- Na3LaCl6 (R-3), (11-20) face, 3.5 Å film: PBEsol+D3(BJ) calculated band gap 4.4 eV
- Mg2ZnN2 (I4/mmm), (110) face, 11.1 Å film: HSE03 calculated band gap 1.6 eV
- Co2Ni3 (R-3m): r²SCAN+rVV10 calculated band gap 0.0 eV
- BaIn4Sb2 (C2/m), (010) surface, 12.7 Å film: r²SCAN calculated band gap 0.0 eV
- CsTl3K4S4 (Pm): HSE calculated band gap 2.2 eV
- Cu2ZnGeSe3Te (Amm2): BEEF-vdW calculated band gap 0.0 eV
- Sn2PtS6 (R-3): GW (G0W0@PBE) calculated band gap 2.5 eV
- BaSrCuGe (R3m), (11-20) face, 8.6 Å film: r²SCAN+rVV10 calculated band gap 0.0 eV